Al11Ir7Os3 (Cmmm, #65)
functional: r²SCAN
formation enthalpy: -0.91 eV atom⁻¹